Formula; Space group; Theory; Average vibrational frequency of the potassium atoms [cm^-1]; Average vibrational frequency of the bismuth atoms [cm^-1]; Average vibrational frequency of the selenium atoms [cm^-1]
K3BiSe3; #198; r²SCAN+rVV10; 113; 83; 110